ωB97X-D3(BJ) run on gaseous MnOBr⁺, sextet, rearranged, cation of: bromooxomanganese finished: R_Mn–O = 1.831 Å, R_Mn–Br = 2.533 Å, angle between the Mn–Br and Mn–O bonds = 46 °